BaSrNiSbO₆ (F4̄3m, #216); SCAN; V/N: 12.4 Å³ per atom
Ba₂MgSn₂ (C2/m, #12); PET-OMat-S (machine-learned potential); GH: 19.02 GPa; E_Hill: 46.70 GPa; highest phonon frequency at q = 0 for the cell used in the calculation: 209.5 1/cm; Poisson's ratio (Hill): 0.228; longitudinal sound velocity vl (polycrystalline): 3.300 km s⁻¹; speed of sound (shear waves, polycrystal): 1.959 km s⁻¹
MgNbPt₂ (P4/mmm, #123); r²SCAN+SOC (remark: doubtful); ⟨vF⟩: 5.917 10⁵ m/s
Pb₇SnSe₈ (P1̄, #2), neutral Pb vacancy (VPb) (site 3 of 4), 32-atom supercell, elemental reference states; OFR2 (remark: doubtful: it includes the strain energy of another functional's geometry); E_form: 1.63 eV
AlBiO₄ (Cmmm, #65), neutral Al vacancy (VAl), 24-atom supercell, elemental reference states; HSE06 (remark: doubtful: it includes the strain energy of another functional's geometry); E_form: 14.24 eV
MgCdCu₃Si (P6₃mc, #186); PBEsol+D3(BJ) (remark: doubtful); electronic DOS in a window of about ±0.4 eV centered on the Fermi energy: 0.228 states/eV per atom
Y2Ir3Zn (R-3m), Rh substituting for Ir, 1 in 12; optB88-vdW; electronic DOS in a window of about ±0.4 eV centered on the Fermi energy: 0.686 states/eV per atom
W₂ReS₃Se₃ (Cm, #8); r²SCAN+D3(BJ)-ATM; electronic DOS in a window of about ±0.2 eV centered on the Fermi energy: 0.484 states/eV per atom
CoNiGe, (101̄0) surface slab, thickness ≈ 11 Å, indices referred to the ordered cell, Pt substituted for the outermost Co; HSE06; electronic DOS in a window of about ±0.2 eV centered on the Fermi energy: 0.255 states/eV per atom; spin polarization near EF: -20.30 %; largest local magnetic moment (spin contribution): 1.709 μ_B
Fe₂TlSe₂ (I4/mmm, #139); PBEsol (remark: doubtful: it relaxed to a cell whose proportions differ from the given one's by over 8%); electronic DOS in a window of about ±0.4 eV centered on the Fermi energy: 0.626 states/eV per atom; spin polarization near EF: 12.32 %; largest local magnetic moment (spin contribution): 2.598 μ_B
Ti₂Ge (101̄0) (P6̄2m, #189), 6.0 Å slab; r²SCAN+SOC; work function Φ: 4.07 eV
Hf₃TiN₄ (C2/m, #12); PBEsol+DMFT; highest long-lived on-site d-electron moment in the paramagnetic (PM) phase: 0.179 μ_B; largest unscreened (instantaneous) d-shell local moment: 1.471 μ_B
Rb₂KTcO₄ (I4̄, #82); PBEsol (remark: doubtful); static k value: 9.1
HfGeTe (100) (P4/nmm, #129), 7.7 Å slab; r2SCAN; electronic DOS in a window of about ±0.2 eV centered on the Fermi energy: 0.190 states/eV per atom
Pb₂HgO₂Cl₂ (110) (C2/m, #12), 11.0 Å slab; PET-MAD-S 1.6 (machine-learned potential); E_surf: 0.37 J/m^2
Ni3Sn-type Ti₃In, Si dopant on an In site (SiIn), 1/6 substitution; PBEsol; substitution energy E_sub: -1.27 eV